First-principles data

In2Al3Y3N8 (space group P2/m, No. 10) by optB88-vdW → electron band mass 0.69 m0